| Formula | System | Method | Remark | Arrhenius activation energy E<sub>a</sub> with the adsorbed state as initial state, T = 250 °C [eV] | log10(k/s⁻¹) from the adsorbed state at 250 °C | log10 of the reaction probability at 250 °C |
|---|---|---|---|---|---|---|
| amorphous SiO<sub>2</sub> with 4.1 OH per 100 Å² of surface | reaction O-H* + Ru(EtCp)(dmpd) → O-Ru(EtCp)* + Hdmpd (Ru(EtCp)(dmpd) = (2,4-dimethylpentadienyl)(ethylcyclopentadienyl)ruthenium) at a full inhibitor layer of trimethoxy(propyl)silane (bound by Si(nPr)(OMe)3 + H* → SiC5H13O2* + CH4O; 2.8 per nm²), 1.45 nm² surface unit cell, gas-phase pressure of 10 Pa | transition-state theory on optB88-vdW//r²SCAN+rVV10 | not checked against measurements; from a constrained structure, not a true saddle; one patch of a glass that a learned potential made; the slab has a lower form; with estimated vibrations | 3.93 | -24.5 | -36.1 |
| bare Cu(111) | reaction BuNH2 → C4H10N* + H* (by C-H scission; BuNH2 = butylamine), 0.88 nm² cell, gas at 10 Pa | transition-state theory on rev-vdW-DF2//r²SCAN+rVV10 | this method missed its lab check on sticking probabilities | 1.06 | 3.2 | -5.6 |